{"compound": "a-InGaZnO4 cooled at a rate of 270 × 10¹² K/s", "system": "In atom (bonded to 5 O at 2.05 to 2.20 Å), defect-free, quenched sample 4", "method": "r2SCAN meta-GGA", "remark": "such values missed their lab check, which had only other elements; a learned potential made the glass", "indium-115 quadrupolar coupling C_Q [MHz]": 275, "electric-field-gradient (EFG) asymmetry η": 0.72}
{"compound": "amorphous In-Ga oxide (In:Ga = 1:1)", "system": "In atom (bonded to 6 O; 2.57 Å from the defect) at interstitial H (charge -1; as a hydroxyl; nearest metals Ga at 2.5 Å, In at 2.6 Å, In at 2.8 Å, In at 2.9 Å and In at 3.0 Å)", "method": "r2SCAN meta-GGA", "remark": "such values missed their lab check, which had only other elements; a learned potential made the glass; metals trap two of the electrons, and in HSE06 such forms are almost never as stable as charge +1; includes a lasting rearrangement of the glass", "indium-115 quadrupolar coupling C_Q [MHz]": -255, "electric-field-gradient (EFG) asymmetry η": 0.27}
{"compound": "amorphous In2O3", "system": "In atom (bonded to 6 O at 2.12 to 2.37 Å), defect-free, quenched sample 1", "method": "r2SCAN meta-GGA", "remark": "such values missed their lab check, which had only other elements; a learned potential made the glass", "indium-115 quadrupolar coupling C_Q [MHz]": -156, "electric-field-gradient (EFG) asymmetry η": 0.29}
{"compound": "amorphous In-Zn-O with In:Zn = 5:1", "system": "In atom (bonded to 5 O; 3.66 Å from the defect) at an O vacancy holding one H (charge -1; as H on metal; the missing O was bonded to 3 In; nearest metals In at 1.9 Å, In at 2.0 Å, In at 2.4 Å, In at 2.7 Å and Zn at 4.0 Å)", "method": "r2SCAN meta-GGA", "remark": "such values missed their lab check, which had only other elements; a learned potential made the glass; the structure isn't a minimum in HSE06; it may ionize in a larger cell; metals trap two of the electrons, and in HSE06 such forms are almost never as stable as charge +1", "indium-115 quadrupolar coupling C_Q [MHz]": -219, "electric-field-gradient (EFG) asymmetry η": 0.14}
{"compound": "amorphous In-Zn-O with In:Zn = 1:1", "system": "In atom (bonded to 6 O; 2.69 Å from the defect) at interstitial H (charge -1; as H on metal; nearest metals In at 1.7 Å, In at 1.9 Å, In at 2.7 Å, In at 2.8 Å and In at 3.4 Å)", "method": "r2SCAN meta-GGA", "remark": "such values missed their lab check, which had only other elements; a learned potential made the glass; usually not the lowest form at this charge", "indium-115 quadrupolar coupling C_Q [MHz]": -149, "electric-field-gradient (EFG) asymmetry η": 0.20}
{"compound": "a-In–Ga–Zn–O with cation ratio In:Ga:Zn = 1:2:1", "system": "In atom (bonded to 5 O; 3.50 Å from the defect) at interstitial H (charge -1; as H on metal; nearest metals Ga at 1.6 Å, Ga at 2.4 Å, Ga at 2.7 Å, Ga at 2.8 Å and Zn at 3.4 Å)", "method": "r2SCAN meta-GGA", "remark": "such values missed their lab check, which had only other elements; a learned potential made the glass; usually not the lowest form at this charge; the sign means little, as η is near 1", "indium-115 quadrupolar coupling C_Q [MHz]": -251, "electric-field-gradient (EFG) asymmetry η": 0.96}
{"compound": "a-In–Ga–Zn–O with cation ratio In:Ga:Zn = 2:1:1", "system": "In atom (neighbours O at 2.08, 2.12, 2.14, 2.18, 2.38 and 2.49 Å; nearest metal Ga at 3.06 Å; 2.59 Å from the defect) at interstitial H (charge +1; as a hydroxyl; nearest metals Zn at 2.6 Å, In at 2.6 Å, In at 2.6 Å, Zn at 3.0 Å and Ga at 3.0 Å)", "method": "r2SCAN meta-GGA", "remark": "such values missed their lab check, which had only other elements; a learned potential made the glass", "indium-115 quadrupolar coupling C_Q [MHz]": 290, "electric-field-gradient (EFG) asymmetry η": 0.56}
{"compound": "a-In–Ga–Zn–O with cation ratio In:Ga:Zn = 4:1:1", "system": "In atom (bonded to 6 O; 3.54 Å from the defect) at interstitial H (charge +1; as a hydroxyl; nearest metals Zn at 2.4 Å, In at 2.5 Å, In at 2.6 Å, In at 2.7 Å and In at 2.7 Å)", "method": "LAK on r2SCAN geometries", "remark": "such values missed their lab check, which had only other elements; a learned potential made the glass; the sign means little, as η is near 1", "indium-115 quadrupolar coupling C_Q [MHz]": 77}
{"compound": "a-In–Ga–Zn–O with cation ratio In:Ga:Zn = 2:1:2", "system": "In atom (bonded to 5 O; 2.60 Å from the defect) at interstitial H (charge +1; as a hydroxyl; nearest metals In at 2.6 Å, Zn at 2.7 Å, In at 2.7 Å, In at 2.7 Å and In at 2.8 Å)", "method": "r2SCAN meta-GGA", "remark": "such values missed their lab check, which had only other elements; a learned potential made the glass", "indium-115 quadrupolar coupling C_Q [MHz]": -155, "electric-field-gradient (EFG) asymmetry η": 0.58}
{"compound": "amorphous In-Ga-Zn oxide (In:Ga:Zn = 1:1:2)", "system": "In atom (bonded to 5 O and 1 H; to 5 O without the defect; 2.42 Å from the defect) at interstitial H (charge -1; as H on metal; nearest metals Ga at 1.6 Å, Ga at 2.4 Å, In at 2.4 Å, Zn at 2.5 Å and Zn at 3.2 Å)", "method": "r2SCAN meta-GGA", "remark": "such values missed their lab check, which had only other elements; a learned potential made the glass; usually not the lowest form at this charge; the sign means little, as η is near 1", "indium-115 quadrupolar coupling C_Q [MHz]": 212, "electric-field-gradient (EFG) asymmetry η": 0.94}
{"compound": "a-In–Ga–Zn–O with cation ratio In:Ga:Zn = 10:1:1", "system": "In atom (bonded to 6 O; 3.03 Å from the defect) at interstitial H (charge +1; as a hydroxyl; nearest metals In at 2.6 Å, In at 2.7 Å, In at 2.7 Å, Ga at 2.9 Å and In at 3.0 Å)", "method": "HSE06 on r2SCAN geometries", "remark": "such values missed their lab check, which had only other elements; a learned potential made the glass", "indium-115 quadrupolar coupling C_Q [MHz]": 210}
{"compound": "a-In–Ga–Zn–O with cation ratio In:Ga:Zn = 3:1:2", "system": "In atom (bonded to 5 O; to 6 O without the defect; 2.60 Å from the defect) at an O vacancy (charge +2; the missing O was bonded to 1 In, 1 Ga and 2 Zn; nearest metals Zn at 2.0 Å, Zn at 2.3 Å, In at 2.6 Å, Ga at 2.6 Å and In at 3.3 Å)", "method": "HSE06 on r2SCAN geometries", "remark": "such values missed their lab check, which had only other elements; a learned potential made the glass", "indium-115 quadrupolar coupling C_Q [MHz]": 353}
{"compound": "a-In–Ga–Zn–O with cation ratio In:Ga:Zn = 5:1:3", "system": "In atom (bonded to 5 O at 2.10 to 2.17 Å), defect-free, quenched sample 2", "method": "LAK on r2SCAN geometries", "remark": "such values missed their lab check, which had only other elements; a learned potential made the glass", "indium-115 quadrupolar coupling C_Q [MHz]": 273}
{"compound": "amorphous In-Ga oxide (In:Ga = 3:1)", "system": "In atom (bonded to 6 O at 2.10 to 2.41 Å) (the lower in coupling of 2 such), defect-free, quenched sample 4", "method": "r2SCAN with semicore states", "remark": "such values missed their lab check, which had only other elements; a learned potential made the glass", "indium-115 quadrupolar coupling C_Q [MHz]": -155}
{"compound": "a-In–Ga–Zn–O with cation ratio In:Ga:Zn = 1:3:6", "system": "In atom (bonded to 5 O at 2.04 to 2.25 Å), defect-free, quenched sample 4", "method": "r2SCAN with semicore states", "remark": "such values missed their lab check, which had only other elements; a learned potential made the glass", "indium-115 quadrupolar coupling C_Q [MHz]": 276}
{"compound": "amorphous In-Ga-O with In:Ga = 1:2", "system": "In atom (bonded to 5 O at 2.08 to 2.14 Å), defect-free, quenched sample 2", "method": "r2SCAN meta-GGA", "remark": "such values missed their lab check, which had only other elements; a learned potential made the glass", "indium-115 quadrupolar coupling C_Q [MHz]": -149, "electric-field-gradient (EFG) asymmetry η": 0.15}